PBEsol gives a nanosheet of SnZrS2TeSe a mixing enthalpy ΔH_mix with respect to ZrSnS2Se2 and ZrSnS2Te2 in the same 2D structure of 0.665 meV atom⁻¹.